Computed values

formula & symmetry & functional & shear modulus μ [GPa] & Young's modulus (Y) [GPa] & Poisson's coefficient ν & density [g/cm³] & incompressibility K [GPa] & universal elastic anisotropy index \\
\hline
tetragonal PbTe$_{3}$ & P4/nmm & r2SCAN+rVV10 & 10.8 & 30.0 & 0.40 & 7.45 & 48.1 & 10 \\
KRuF6 & R-3m & r2SCAN & 9.9 & 25.9 & 0.30 & 3.54 & 21.8 & 0.53 \\
ZrCrB4 & Cmmm & r2SCAN & 224 & 517 & 0.15 & 5.70 & 246 & 0.07 \\
triclinic Sr$_{3}$Co$_{2}$RuO$_{9}$ & P1 & r2SCAN+U & 59.0 & 156 & 0.33 & 5.80 & 148 & 1.1 \\